Calculated properties

Task: estimate the r2SCAN result for a Si dangling bond with threefold C back-bonding near the nitrided SiO₂/4H-SiC interfaces on the polar c-plane faces (0.7 Å into the 4H-SiC from interface 1, the Si face, (0001), of 4H-SiC against nitrided SiO2, total charge 0, reaction: Si• + NH3 → Si-NH2 + H) (remark: one path at one site in one model; the bonds that change differ from those named; not checked against measurements).
Answer: apparent activation energy relative to the separated neutral dangling bond and gas-phase NH₃ 0.71 eV and relative energy of the final state (zero: separated neutral dangling bond and NH₃ gas molecule) 0.41 eV